Simulation summary

crystal, symmetry, case, method, remark, result
a-HfO2 slab with 6.7 surface OH per nm², -, "reaction O-[C4H12NSi]* + Hf(NMe2)4 → O-Hf(NMe2)3* + [C4H12NSi]NMe2 (Hf(NMe2)4 = tetrakis(dimethylamido)hafnium) at a full inhibitor layer of bis(dimethylamino)dimethylsilane (bound by SiMe2(NMe2)2 + H* → SiC4H12N* + C2H7N; 1.7 per nm²), less one molecule per cell,, 1.19 nm² surface unit cell, gas-phase pressure of 10 Pa", transition-state theory on optB88-vdW//r2SCAN+rVV10, "not checked against measurements; from a constrained structure, not a true saddle; one patch of a glass that a learned potential made; other bonds change too; the separated products may be too high; with estimated vibrations", "log10 of the net turnover frequency in s⁻¹ at 150 °C, neglecting competing reactions -9.2; log10 of the net turnover frequency in s⁻¹ at 250 °C, neglecting competing reactions -6.2; log10 of the net turnover frequency in s⁻¹ at 350 °C, neglecting competing reactions -6.0"
Mo3Si, "Pm-3n, no. 223", Al at the Mo position (Al_Mo), LAK + defect scattering theory, not checked against measurements, "residual resistivity increase per at.% of defects, dilute limit 15.4 μΩ cm per at.%"
beta-Ga2O3, -, "oxygen divacancy (V_O–V_O), charge 0, on the O site with 3 Ga at 1.84 to 1.94 Å, atom: Ga with 5 O at 1.89 to 2.03 Å, 2.1 Å from the defect", PBEsol ΔSCF on r2SCAN geometries, "such values missed their lab check, which had only other elements", Ga 2p binding energy shift with respect to the corresponding site in the pristine bulk 0.15 eV; Ga 2p core-level binding energy shift relative to the average over Ga sites in the perfect crystal 0.09 eV
pristine NiSi(010) in the Pnma setting with b as the smallest lattice parameter, -, -, r2SCAN ΔSCF on r2SCAN+rVV10 geometries, "its lab check passed, but had no case like this; the thin slab distorts; the surface is metastable, as it has a lower form", "bulk Si 2p3/2 core-level BE (interior component, zero at the Fermi level, one-line calibration to experiment) 99.57 eV"